hydroxylated monoclinic HfO2(-111), with 2.3 terminal OH and 2.3 bridging OH per nm², reaction O-H* + SiH(NMe2)3 → O-SiH(NMe2)2* + HNMe2 (first ligand exchange), slab area 1.31 nm² per cell by RPBE//r2SCAN+rVV10 (remark: not checked against measurements; includes a rearrangement after desorption; other bonds change too; the by-product is still bonded) → desorption energy of the gaseous product -1.59 eV
(0001) face of β-Si3N4 bearing 6.0 NH2 and 6.0 NH per 100 Å², reaction N-H* + AlH3(NEtMe2) → N-AlH2(NEtMe2)* + H2 (first ligand exchange), slab area 1.50 nm² per cell by r2SCAN+rVV10 (remark: not checked against measurements; includes a rearrangement after desorption) → desorption energy of the gaseous product -0.25 eV
bare Cu(111) surface, reaction F* + SiF3* → SiF4 (ligand's removal by a reducing agent's fragment; following SiF4 → SiF3* + F*; the grafted Si is bonded to two Cu of the surface), periodic surface cell, 0.88 nm² by r2SCAN+rVV10 (remark: not checked against measurements; includes a rearrangement after desorption) → desorption energy of the gaseous product -0.65 eV
α-cristobalite SiO2(101) surface with a coverage of 4.9 Cl/nm², etch step (*O)3SiCl + HF(g) + HF(g) → (*O)2SiClF + *OH + HF(g) (HF breaking the Si-O back bond, with a second HF as the proton's relay), supercell cross-section 1.63 nm² by HSE06-D3(BJ)//r2SCAN+rVV10 (remark: not checked against measurements; a better way to the gas may need less) → desorption energy of the gaseous product 0.16 eV
4H-SiC(0001) with a single hydrogen atom chemisorbed on each first-layer Si atom, etch step (*C)3Si• + ClF3(g) → (*C)3SiF + ClF2(g) (the dangling bond taking F from ClF3), supercell cross-section 0.98 nm² by HSE06-D3(BJ)//r2SCAN+rVV10 with a CCSD(T) cluster correction (remark: not checked against measurements; a state is metallic, and so sensitive to the k-mesh; a structure isn't fully relaxed; its electronic state is in doubt; on the hexagonally stacked one of this polytype's two terraces) → desorption energy of the gaseous product 0.07 eV
bare GaSb(110), etch step *SbH2 + *SbH → *Sb + SbH3(g) (SbH3 forming from SbH2 and a neighbouring SbH; once the site has reacted with 3 HCl), 1.58 nm² cell by HSE06-D3(BJ)//r2SCAN+rVV10 (remark: not checked against measurements; a better way to the gas may need less; includes a rearrangement after desorption; other bonds change too) → desorption energy of the gaseous product 1.00 eV